Simulation summary

crystal, symmetry, case, theory, remark, result
HfPt2Si2, I4/mmm, -, GGA-PBEsol, -, mean atomic volume 15.7 Å³/atom
SrCaAuAl, Amm2, "(010) surface, 8.7 Å film", BLYP, doubtful: it includes the strain energy of another functional's geometry, surface energy γ 0.60 J m⁻²
Mn6ZnGeN2, P4/mmm, -, HSE12s, -, largest local spin magnetic moment μ_spin 4.013 Bohr magnetons
CsGaBr4, Pnma, "(100) surface, 18.2 Å film", HSE12, -, CBM depth below vacuum 2.39 eV
SnGe2Si3N8, Cc, -, r²SCAN, -, enthalpy of formation -0.62 eV atom⁻¹
CsVSSe2, P-1, "(100) facet, thickness t = 10.9 Å", r²SCAN, -, surface energy γ 0.23 J m⁻²
beta-diniobium carbide, -, -, r2SCAN+rVV10, -, DOS within ~0.4 eV of E_F 0.442 states/eV per atom
GaAl5P3As3, Pm, "neutral Al vacancy (site 2 of 5), 24-atom cell, from the pure elements", GGA-PBEsol, -, formation energy E_f 3.85 eV
Rh2InP, Pmmn, "(100) facet, thickness t = 3.5 Å", GGA-PBEsol, -, surface energy γ 1.33 J m⁻²
Hf5Zr2C7, I4/mmm, -, rev-vdW-DF2, doubtful: it includes the strain energy of another functional's geometry, enthalpy of formation -1.10 eV atom⁻¹
MgHg4STe4, I-4m2, "(100) facet, thickness t = 9.1 Å", SG4, -, valence band maximum below the vacuum level 5.02 eV
Ca3SeC3, P-6m2, "(11-20) surface, 4.0 Å film", r2SCAN+D3(BJ)-ATM, -, surface energy γ 0.80 J m⁻²